Formula	Case	Functional	Remark	Fragmentation energy at 0 K [eV]
the gas-phase dissociation AlH2(OiPr)⁺ → AlH2⁺ + OiPr	-	ωB97M-V//ωB97X-D3(BJ)	not checked against measurements	2.57
gas-phase dissociation Ge(CH2SiMe3)Cl3⁺ → GeCl3 + CH2SiMe3⁺ (rearranged)	-	ωB97M-V//ωB97X-D3(BJ)	not checked against measurements	0.21
gas-phase dissociation SiH3F⁺ (in loosely held pieces) → SiH3 + F⁺	-	ωB97M-V//ωB97X-D3(BJ)	not checked against measurements	12.79
the gas-phase dissociation OsI2⁻ → OsI⁻ + I	-	ωB97M-V//ωB97X-D3(BJ)	not checked against measurements; includes a large, rough spin-orbit shift	4.00
gas-phase dissociation OsMe2⁺ → OsMe + CH3⁺	-	ωB97M-V//ωB97X-D3(BJ)	not checked against measurements	4.93
gas-phase dissociation AlMe2(PH3)⁺ → AlMe(PH3)⁺ + CH3	-	ωB97M-V//ωB97X-D3(BJ)	not checked against measurements	3.65
Mo(NH2) + O⁺ dissociation channel of isolated MoO(NH2)⁺	-	ωB97M-V//ωB97X-D3(BJ)	not checked against measurements; a structure keeps a stray imaginary mode	12.67
gas-phase dissociation GaH2Me⁺ → GaH2⁺ + CH3	-	ωB97M-V//ωB97X-D3(BJ)	not checked against measurements	0.86
anion dissociation (AlH3(CO)⁻ → AlH2(CO) + H⁻, gas phase)	-	ωB97M-V//ωB97X-D3(BJ)	not checked against measurements	3.13
gas-phase dissociation SiMe2Br⁻ → SiMe2⁻ + Br	-	ωB97M-V//ωB97X-D3(BJ)	not checked against measurements	4.34
gas-phase dissociation AlH(NMe2)2⁻ → AlH(NMe2) + NMe2⁻	-	ωB97M-V//ωB97X-D3(BJ)	not checked against measurements; the ion is at best metastable	3.23
gas-phase dissociation NiCpH⁻ → NiH + Cp⁻	-	ωB97M-V//ωB97X-D3(BJ)	not checked against measurements; unsure, as CCSD(T) disagrees; the double hybrid and the other functionals disagree	2.21
the gas-phase dissociation YH(vinyl)2⁻ → YH(vinyl) + C2H3⁻	-	ωB97M-V//ωB97X-D3(BJ)	not checked against measurements	3.31
gas-phase reaction SiCl(NH2)3⁻ (weakly bound complex) → Si(NH2)3 + Cl⁻	-	ωB97M-V//ωB97X-D3(BJ)	not checked against measurements; the ion is at best metastable	0.68
the gas-phase dissociation Fe(CO)3(SMe2)⁻ → Fe(CO)2(SMe2)⁻ + CO	-	ωB97M-V//ωB97X-D3(BJ)	not checked against measurements; spin-contaminated	1.82
gas-phase dissociation TiF4(NCMe)⁺ (rearranged) → TiF4⁺ + MeCN	NCMe: acetonitrile	ωB97M-V//ωB97X-D3(BJ)	not checked against measurements	3.94